Calculated properties

At the r2SCAN level, monoclinic LaLu31O32(O2)16 (Cm) shows a crystallographic density D_x of 9.34 g/cm3, an E_hull (compound itself excluded from the hull) of 29 meV per atom and a cohesive energy of the solid of 6.52 eV atom⁻¹.

At the r2SCAN+rVV10 level, rhombohedral BiSbSeBr (R-3m) shows a modulus of elasticity in shear of 13 GPa and an elastic modulus of 33 GPa.

According to HSE06, monoclinic Ag2In2TeS3 (C2) has a calculated band gap of 1.31 eV.

Experiment gives Lu2O3 (Ia-3) a shear modulus of 69.31 GPa (Mn2O3 type, polycrystal, 293 K, 96% dense, resonance) and a Young's modulus of 204 GPa. At the r2SCAN+rVV10 level, Lu2O3 (Ia-3) shows a modulus of elasticity in shear of 75 GPa and an elastic modulus of 195 GPa.

Experimentally, Ni3Sn (P63/mmc) has a formation enthalpy of -97.3 kJ/mol (298 K). At the PBEsol level, D019 Ni3Sn shows a formation energy per atom of -0.22 eV atom⁻¹.

At the the study of doping limits (r2SCAN, against HSE06's band edges) level, orthorhombic BaGeO3 shows an n-type doping limit below the CBM of 0.57 eV and a p-type doping limit above the VBM of 1.29 eV.

According to r2SCAN, the (010) surface plane of monoclinic Sc7NbV8O32 (C2) has a γ_surf of 0.55 J/m^2.

According to RPBE, the (011) surface plane of B31 RhSi has an adsorption energy of OH calculated with the RPBE functional of -0.93 eV, an adsorption energy of COOH calculated with the RPBE functional of -0.75 eV and an E_ads(OH) − E_ads(COOH) (RPBE) of -0.18 eV.

According to r2SCAN, the (010) surface plane of orthorhombic MgRu2P (Cmcm) has a ΔE_H2O* (r2SCAN) of -0.78 eV, a ΔE_NH3* (r2SCAN) of -0.75 eV and an E_ads(H2O) − E_ads(NH3) (r2SCAN) of -0.023 eV.

At the r2SCAN+rVV10 level, monoclinic AgMnP2S6 (C2) shows a net spin moment of 0.00 μB/atom.

At the r2SCAN+rVV10 level, monoclinic Y5W2O12 (C2/m) shows a calculated band gap of 0.67 eV.

According to HSE06, tetragonal SrWO4 (P4/nbm) has a calculated minimum direct band gap of 5.36 eV.

At the r2SCAN level, AcS (Fm-3m) shows a crystallographic density D_x of 7.59 g/cm3, a cohesive energy of the solid of 5.54 eV atom⁻¹ and a DOS at the Fermi level of 0.535 per eV per atom.

According to r2SCAN+rVV10, the (110) surface plane of tetragonal Nd2CdSb4 (P-4m2) has a γ_surf of 0.85 J/m^2.

At the r2SCAN level, hexagonal CoOs3 (P63/mmc) shows a bulk modulus B_0 of 395 GPa.

At the HSE06 level, Ge2SiSe6 (C2/c) shows a calculated band gap of 1.99 eV.

According to G0W0 from r2SCAN, orthorhombic Na2AgSb (Cmcm) has a calculated E_g (G0W0) of 1.24 eV.

At the derived from HSE06, and from the study of doping limits (r2SCAN, against HSE06's band edges) level, tetragonal CuHg2AlS4 (I-4) shows a Fermi energy range ΔE_F between the two doping limits of 0.90 eV.

At the r2SCAN level, the (331) surface plane of Heusler ScNi2Sn (nonmagnetic calculation) shows a γ_surf of 1.53 J/m^2.

At the HSE06 level, CdIn4Sb4Te (P1) shows a calculated band gap of 0.51 eV.

At the r2SCAN level, orthorhombic Mn3Fe13 (Amm2) shows a maximum on-site magnetic moment of 3.53 Bohr magnetons, a saturation magnetic polarisation J_s of 2.21 T, an unsigned degree of spin polarisation at E_F of 47 % and an energy advantage of parallel spin alignment over the best alternative arrangement of -9 meV per magnetic atom.

At the LDA level, YAl3N4 (Cm) shows a net spin moment of 0.00 μB/atom.

According to r2SCAN, cubic ordered InSb0.125P0.875 (F-43m) has a crystallographic density D_x of 4.86 g/cm3, an E_hull (compound itself excluded from the hull) of 30 meV per atom and a cohesive energy of the solid of 3.17 eV atom⁻¹.

At the r2SCAN+rVV10 level, the (001) surface plane of tetragonal KCdSb (P4/nmm) shows an electron work function of 2.17 eV.

At the r2SCANh level, LiAg7Ga8O16 (P1) shows an average volume per atom of 13.3 Å³ per atom.

According to r2SCAN+U, triclinic Na4CrO5 (P-1) has a calculated band gap of 0.84 eV.

At the r2SCAN level, tetragonal HfMoN (P4/nmm) shows an elongation ratio of the Wulff shape of 1, a flatness of the minimum-surface-energy crystal shape of 1.37, a percentage area of the main crystallographic form in the equilibrium habit of 56 %, a weighted surface energy of the Wulff shape of 1.93 J/m^2, an E_form (5 nm NP) of -1.041 eV atom⁻¹ and a particle sphericity from the Wulff construction of 0.81.

At the r2SCAN level, the (01-18) surface plane of rhombohedral Sc4P3Te (R-3m) shows a γ_surf of 0.71 J/m^2.

At the r2SCAN+rVV10 level, tetragonal BaMg4Si3 (P4/mmm) shows a modulus of elasticity in shear of 48 GPa and an elastic modulus of 113 GPa.

According to r2SCANh, PbZn11Mo12O48 (C2) has a calculated band gap of 2.32 eV.

Measurements on MoB (Cmcm) find a density of 8.4 g/cm³ (β). According to r2SCAN+rVV10, β-MoB (Cmcm) has a crystallographic density D_x of 8.65 g/cm3, an E_hull (compound itself excluded from the hull) of 12 meV per atom, a cohesive energy of the solid of 6.68 eV atom⁻¹ and a DOS at the Fermi level of 0.42 per eV per atom.

Measurements on CaF2 (Fm-3m) find a Young's modulus of 96.5 GPa (single crystal). Measurements on CaF2 (fluorite, Fm-3m) find a shear modulus of 42.5 GPa. At the r2SCAN level, CaF2 (Pnma) shows a modulus of elasticity in shear of 36 GPa and an elastic modulus of 95 GPa.